| Formula | Symmetry | Functional | Remark | Mixing energy relative to GaP and GaN in the F-43m structure [meV/atom] |
|---|---|---|---|---|
| Ga4P3N | P-43m | SCAN | doubtful: it includes the strain energy of another functional's geometry | 168.9 |